Simulation summary

[r²SCAN energies of spin-polarised determinants] NV⁻ in diamond with cap Ge at (−1.4, +0.4, +1)% strain: E(S=0) − E(S=1) = 0.19 eV
[r²SCAN with broken-symmetry determinants] negatively charged NV center in cubic SiC strained by (+2%, +2%, +2%) with ¹³C and ²⁹Si abundances of 0.53% and 3.8%: E(S=0) − E(S=1) = 0.19 eV
[r²SCAN with broken-symmetry determinants] OV⁰ defect in cubic SiC with one carbon atom in a back position at a strain of (−2, −0.9, −2)%: E(S=0) − E(S=1) = 0.12 eV